CuCd2GaSe4 (I-42m) / r2SCAN+rVV10 / isochoric specific heat at 298 K: 0.283 J/(g K)